ScCoB₂ (space group Pnma, No. 62) | r²SCAN | fully quasi-harmonic mean linear thermal expansivity at room temperature computed with r2SCAN: 7.3 ppm/°C | proportion of the positive part of the thermal expansion coefficient α at room temperature cancelled by phonons with Grüneisen parameter γ < 0, from the r2SCAN functional: 0.0 %
MgPd₆SnB (space group F4̄3m, No. 216) | r²SCAN | fully quasi-harmonic mean linear thermal expansivity at room temperature computed with r2SCAN: 15.9 ppm/°C | fraction of the positive thermal expansion cancelled by negative-Grüneisen phonons at room temperature (r2SCAN): 0.0 %
strontium disulfide (SrS₂) (space group P4/mbm, No. 127) | r2SCAN, fully quasi-harmonic | fully quasi-harmonic mean linear thermal expansivity at room temperature computed with r2SCAN: 16.4 ppm/°C
ZrMoP (space group P6̄2m, No. 189) | r2SCAN, fully quasi-harmonic | fully quasi-harmonic mean linear thermal expansivity at room temperature computed with r2SCAN: 7.0 ppm/°C
BaB₂C₆ (space group Fmm2, No. 42) | r²SCAN | fully quasi-harmonic mean linear thermal expansivity at room temperature computed with r2SCAN: 2.7 ppm/°C | fraction of the positive thermal expansion cancelled by negative-Grüneisen phonons at room temperature (r2SCAN): 33 %
Co2FeSi (space group Fm-3m) | r²SCAN | fully quasi-harmonic mean linear thermal expansivity at room temperature computed with r2SCAN: 8.4 ppm/°C | proportion of the positive part of the thermal expansion coefficient α at room temperature cancelled by phonons with Grüneisen parameter γ < 0, from the r2SCAN functional: 0.0 %
WC-type zirconium monotelluride | r2SCAN+D4, fully quasi-harmonic | fully quasi-harmonic mean linear thermal expansivity at room temperature computed with r2SCAN: 8.9 ppm/°C
langbeinite sulfate of potash magnesia | r²SCAN | fully quasi-harmonic mean linear thermal expansivity at room temperature computed with r2SCAN: 14.0 ppm/°C | proportion of the positive part of the thermal expansion coefficient α at room temperature cancelled by phonons with Grüneisen parameter γ < 0, from the r2SCAN functional: 5 % [expt.: linear thermal expansion coefficient = 13 10⁻⁶/K (langbeinite, 298 K)]
KNbS₂ (space group P6₃/mmc, No. 194) | r2SCAN, fully quasi-harmonic | fully quasi-harmonic mean linear thermal expansivity at room temperature computed with r2SCAN: 10.5 ppm/°C
ordered Cs₀.₅K₀.₅MgF₃ (space group Pm3̄m, No. 221) | r²SCAN | fully quasi-harmonic mean linear thermal expansivity at room temperature computed with r2SCAN: 22.3 ppm/°C | proportion of the positive part of the thermal expansion coefficient α at room temperature cancelled by phonons with Grüneisen parameter γ < 0, from the r2SCAN functional: 0.0 %
TmRh4B4 (space group P42/nmc) | r²SCAN | fully quasi-harmonic mean linear thermal expansivity at room temperature computed with r2SCAN: 8.4 ppm/°C | proportion of the positive part of the thermal expansion coefficient α at room temperature cancelled by phonons with Grüneisen parameter γ < 0, from the r2SCAN functional: 0.0 %
La₆Pd₁₃Cd₄ (space group Im3̄m, No. 229) | r²SCAN | fully quasi-harmonic mean linear thermal expansivity at room temperature computed with r2SCAN: 14.7 ppm/°C | proportion of the positive part of the thermal expansion coefficient α at room temperature cancelled by phonons with Grüneisen parameter γ < 0, from the r2SCAN functional: 0.0 %
Ho₂CrO₆ (space group C2/c, No. 15) | r²SCAN | fully quasi-harmonic mean linear thermal expansivity at room temperature computed with r2SCAN: 13.5 ppm/°C | proportion of the positive part of the thermal expansion coefficient α at room temperature cancelled by phonons with Grüneisen parameter γ < 0, from the r2SCAN functional: 0.0 %
La4Ge3 (space group I-43d) | r²SCAN | fully quasi-harmonic mean linear thermal expansivity at room temperature computed with r2SCAN: 10.5 ppm/°C | proportion of the positive part of the thermal expansion coefficient α at room temperature cancelled by phonons with Grüneisen parameter γ < 0, from the r2SCAN functional: 0.0 %
PrAgSn (space group P6₃mc, No. 186) | r²SCAN | fully quasi-harmonic mean linear thermal expansivity at room temperature computed with r2SCAN: 15.9 ppm/°C | proportion of the positive part of the thermal expansion coefficient α at room temperature cancelled by phonons with Grüneisen parameter γ < 0, from the r2SCAN functional: 0.0 % | Young's modulus times the square of the r2SCAN mean linear thermal expansion coefficient at room temperature: 21.9 J/(m³ K²)
defect chalcopyrite cadmium thioaluminate | r2SCAN, fully quasi-harmonic | fully quasi-harmonic mean linear thermal expansivity at room temperature computed with r2SCAN: 6.7 ppm/°C
K₄BeSb₂ (space group R3̄m, No. 166) | r2SCAN+rVV10, fully quasi-harmonic | fully quasi-harmonic mean linear thermal expansivity at room temperature computed with r2SCAN: 27.0 ppm/°C
BaBiO₂Cl (space group Cmcm, No. 63) | r2SCAN, fully quasi-harmonic | fully quasi-harmonic mean linear thermal expansivity at room temperature computed with r2SCAN: 23.3 ppm/°C
FeCoGaSi (space group F4̄3m, No. 216) | r²SCAN | fully quasi-harmonic mean linear thermal expansivity at room temperature computed with r2SCAN: 15.3 ppm/°C | proportion of the positive part of the thermal expansion coefficient α at room temperature cancelled by phonons with Grüneisen parameter γ < 0, from the r2SCAN functional: 0.0 %